Simulation summary

We ran DD-PBE0 on F on an O site at the (101) twin boundary of monoclinic HfO2 (charge +1, one solute atom per 0.82 nm²) (remark: not checked against measurements; no finite-size charge correction) and found that its energy change on moving the solute from a substitutional site in bulk HfO2 to the most stable segregation site is -0.19 eV. When gaseous Mg(thd) (name: (2,2,6,6-tetramethyl-3,5-heptanedionato)magnesium) is calculated with binary-encounter-Bethe (BEB) theory on G0W0 levels//ωB97X-D3(BJ) (remark: not checked against measurements), the 50 eV total electron ionisation (EI) cross-section is 34.0 Å², the 70 eV total electron ionisation (EI) cross-section is 35.8 Å², the 100 eV total electron ionisation (EI) cross-section is 34.7 Å², the 200 eV total electron ionisation (EI) cross-section is 27.5 Å², the 500 eV total electron ionisation (EI) cross-section is 16.1 Å² and the 1000 eV total electron ionisation (EI) cross-section is 9.73 Å². We ran PBEsol on the perovskite phase of LaAlO3 ((111) film at -2% biaxial strain, space group C2/m, pseudocubic axes a ≤ b ≤ c) (remark: the same calculation in r2SCAN+rVV10 missed its lab check; r2SCAN+rVV10 missed a lab check of how strain shifts anatase's soft mode) and found that its relative weight of the soft mode in the phonon part of the permittivity (E ∥ b) is 0.16 and its proportion of the ionic dielectric response along c arising from the soft phonon is 0.16. When GaN(10-10), with one OH on each top Ga and one H on each top N, after replacing 6.1 OH per nm² by Cl (0.99 nm² cell) is calculated with r2SCAN+rVV10, the mean QTAIM (Bader) atomic charge of added Cl bonded to 1 Ga is -0.61 e and the mean Cl-Ga bond length for added chlorine bonded to 1 Ga is 2.154 Å. We ran a collision-limit estimate on ωB97M-V//PBE0-D3(BJ) on the gas-phase reaction [ZnMe(OEt)]2 → 2 ZnMe(OEt) (remark: not checked against measurements) and found that its log10(k∞,max/s⁻¹) at 200 °C is 1.7, its log10(k∞,max/s⁻¹) at 300 °C is 4.7 and its log10(k∞,max/s⁻¹) at 400 °C is 6.8. When Mg on Si's site next to Si on N's site in β-Si3N4 (P63/m) (charge -1, C1 symmetry, local vibrational mode: the 4th highest of 6, mostly of atoms other than the defect's Mg, in a phonon gap) is calculated with r2SCAN (remark: its lab check passed, but had no case like this; the structure may be metastable in r2SCAN), the Δω_harm (²⁴Mg → ²⁶Mg at the defect Mg) is -1.2 cm-1 and the change in harmonic vibrational frequency upon ¹⁵N labeling of one ¹⁴N located 1.92 Å from the Mg of the defect is -12.0 cm-1. We ran ωB97X-D3(BJ) on the transition state for the gas-phase protolysis reaction Hf(OH)2Cl2 + H2O → Hf(OH)3Cl + HCl (singlet path) and found that its distance between the Hf and Cl atoms of the bond being broken is 2.87 Å, its bond order (Mayer) of the Hf–Cl bond undergoing cleavage is 0.31, its distance between the H and O atoms of the bond being broken is 1.46 Å, its bond order (Mayer) of the H–O bond undergoing cleavage is 0.18, its d(Hf–O) of the forming bond is 2.04 Å and its Hf–O Mayer bond order (forming bond) is 0.78. We ran B3LYP-D4/C-PCM on the second intermediate in the aqueous cleavage of the Si-O bond of Si(CH2CH2CF3)(OH)2-OSiH3 (a cluster model of a low-k film or a silane's monolayer) by HF with H3O⁺ (3 further explicit waters, etchant at 1 mol/L, its parts already together, associative path; at this point: adduct) and found that its Si(central)–O(leaving) bond length is 1.925 Å, its internuclear separation R(Si–F) of the new bond is 1.689 Å and its angle between the newly bound group and the leaving group at the reaction center is 171 °.